| crystal | space group | system | method | remark | result | expt. |
|---|---|---|---|---|---|---|
| RbCaInP2 | P-4m2, no. 115 | +2.4% biaxial (001) strain at constant perpendicular cell length | GGA-PBEsol | - | energy relative to the unstrained cell 7.904 meV/atom; mean in-plane stress, positive in tension 1.543 GPa | - |
| Na2GeO3 | Cmc2_1, no. 36 | under 5 GPa | DFT-LDA | - | electron effective mass 0.42 m_e | - |
| B2 KI | - | - | HSE06@PBE | - | calculated band gap 4.20 eV | KI (rocksalt, Fm-3m): band gap 6.0 eV |
| CoPtF4 | Cmmm | - | GGA-PBE | doubtful: the run may have ended in a false, metastable or unconverged electronic or spin state | magnetic moment 0.17 μB/atom | - |
| SnSi7C8 | P3m1, no. 156 | - | PET-OMat-S (machine-learned potential) | - | shear modulus (Hill average) 150.4 GPa; Young's modulus (Hill average) 357.1 GPa; elastic constant C11 415.3 GPa; elastic constant C12 86.18 GPa; elastic constant C13 57.93 GPa; elastic constant C33 476.8 GPa | - |
| BiMnTe3 | C2/m | - | rev-vdW-DF2 | - | magnetic moment 0.00 μB/atom | - |
| MgZn5O6 | P31m | -2.25% biaxial strain in the (0001) plane | optB88-vdW | - | hole mass (harmonic mean over directions) 0.584 m_e | - |
| CrFeCo4Ge2 | R-3m, no. 166 | -1% equibiaxial strain in (0001) | GGA-PBEsol | doubtful: the average over energy may be far from the value at the Fermi level itself, and can even change the other way | density of states within about 0.2 eV of the Fermi level 0.566 states/eV per atom; spin polarisation near the Fermi level 19.89 % | - |